Simulation summary

Calculations on diffusion of the pair of substitutional S and a vacancy on Si sites along the Σ5 (310)[001] symmetric tilt grain boundary in fluorite CoSi2 with r²SCAN (remark: not checked against measurements) yield a ΔE_seg (reference: same defect in bulk CoSi2, negative = segregation favored) of -2.47 eV.

Calculations on Ti(N(CH3)2)4* → Ti(N(CH3)2)3* + N(CH3)2* on Si-terminated C54-TiSi2(111) with 13.2 H nm⁻² preadsorbed (slab cell with a surface area of 1.82 nm²) with harmonic transition-state theory on rev-vdW-DF2 (remark: this method missed its lab check on clean surfaces' barriers; the surface itself rearranges; the layer rearranges into a lower form than its reference; the layer has a lower arrangement that the search missed; counts from the reactant's rearranged layer; the top may be too high, as its layer is in a higher form than the reactant's; the search may have missed a lower arrangement of the layer; may include a further rebuilding of the surface; may be too fast, as any rise to the separated fragments isn't counted) yield a log10 of the forward rate constant in s⁻¹ at 200 °C of -4.1, a log10 of the forward rate constant in s⁻¹ at 300 °C of -1.7 and a log10 of the forward rate constant in s⁻¹ at 400 °C of 0.1.

Calculations on one Cl2 molecule in amorphous TiSi2O6 (at one cell's lowest site, centred 3.06 Å from the nearest atom of the undisturbed glass, closest contact Cl to O 2.50 Å) with r2SCAN+rVV10 (remark: not checked against measurements; a learned potential made the glass; for the intact gas, which may also react with the glass) yield an E(host + dissolved gas) − E(host) − E(free gas) of -0.45 eV and a zero-point energy correction to the solution energy of 0.03 eV.

With RPBE//rev-vdW-DF2, we obtain for CF2* → CF* + F* on Rh(100) (remark: not checked against measurements) a reaction energy with each species adsorbed separately of -0.77 eV.

With r²SCAN, we obtain for GaP (F-43m) with Si on 1.56% of the P sites (3.9×10²⁰ cm⁻³) (periodic array of neutral dopants, at the undoped r2SCAN lattice, no spin-orbit coupling) (remark: the same calculation in HSE06 missed its lab check) an optical effective mass of the undoped host at the same hole concentration in the rigid-band approximation of 0.440 mₑ and an unscreened plasma energy of the undoped host in the rigid-band approximation at the same hole concentration of 1.10 eV.

With r2SCAN molecular dynamics, we obtain for the aluminum recoil atom in AlAs in No. 216 (single 9.09 eV recoil event, 4 As nearest neighbours, 144-atom supercell at 0 K, initial velocity ~3° from [-1-1-1] and 68° from the vector to one of those neighbours, aimed to miss the As atom 4.2 Å ahead by 2.1 Å) a final number of aluminum vacancies (V_Al) of 1, a final number of arsenic vacancies (V_As) of 0.00, a number of surviving interstitials, off-site atoms and antisites of 1, a number of atoms relocated to another lattice site of their own species of 0.00 and a final displacement of the primary knock-on atom of 4.8 Å.

Calculations on a C atom (bonded to 3 H, and to Hf of the surface) of intact adsorbed InMe3 on F-terminated m-HfO2(-111) (18.3 F nm⁻²) (surface concentration Γ = 0.76 nm⁻²) with r2SCAN+rVV10 (remark: the surface is metastable, as it has a lower form; partly dissociated, with a bond stretched by over 18%; at best metastable, as a reacted form is lower; a bond of the surface opens) yield a shortest C–H bond length of 1.09 Å, a maximum C–H bond length of 1.10 Å, a distance from adsorbate C to the bonded surface Hf atom of 2.29 Å and a height above the topmost non-hydrogen atom of the adsorbate-free surface of 0.0 Å.

With r2SCAN+rVV10, we obtain for vacancy-compensated, anion-doped Pca2₁ HfO2 with N on 3.12% of anion sites and 1.56% of O sites empty (in-plane lattice fixed to that of the (111)-oriented polar phase under 0% biaxial strain, own lowest-energy orientation, Hf32O61N2 supercell) (remark: not checked against measurements) a calculated energy gap (counting any defect levels) of 3.80 eV.